Computed values

Formula, Space group, Functional, Remark, Result
ordered Na₀.₅Li₀.₅Se, No. 194, HSE06@PBE, -, computed band gap 1.22 eV
ordered W₀.₂₅Mo₀.₇₅S₂, No. 44, rev-vdW-DF2, doubtful, electron effective mass 0.60 m_e